formula	space group	case	method	result	experiment
Ru2Si	Pnma	(001) surface, 11.1 Å film	PBEsol	WF 4.70 eV	-
Ge<sub>3</sub>Si<sub>3</sub>N<sub>8</sub>	P-6	neutral vacant germanium site, 42-atom supercell	PBEsol	avg. 1NN radial relaxation around the defect (+ outward, − inward) 0.031 angstrom; largest host-atom relaxation distance 0.224 angstrom	-
InTe	-	antimony substituting for tellurium in a sheet, sublattice concentration 1/18	PBEsol	M<sub>tot</sub> per cell 1 Bohr magnetons; maximum local spin moment 0.391 Bohr magnetons	-
3C-GaP	-	(110) surface, film thickness 15.4 Å	PBE+D3	theoretical energy band gap 1.09 eV	bulk GaP (sphalerite, F-43m): band gap = 2.24 eV (298 K)